Calculations on Sn on Ga's site with added H near the interface of amorphous SiO2 on β-Ga2O3(-201) (2.6 Å into the β-Ga2O3 from interface 1) with TASK (remark: one site in one model; includes a wider rearrangement of the stack; the same calculation in HSE06 missed its lab check) yield an ε(+2/0) − E_VBM(β-Ga2O3) of 3.05 eV.

Calculations on the reaction CH3O* → CH3* + O* on Al/Cu-terminated θ-CuAl2(101) with rev-vdW-DF2 (remark: this method missed its lab check) yield an activation barrier relative to the adsorbed reactant of 1.44 eV.